Within DD-r2SCAN, Fe(Hf) in m-hafnium oxide (total spin moment of 5 μB in the -1 charge state and 4 μB in the -2 charge state) (remark: the host also self-traps holes; such barriers missed their lab check, and real ones can be far lower) is found to have a Marcus hole-capture barrier, q = -2 of 2.49 eV.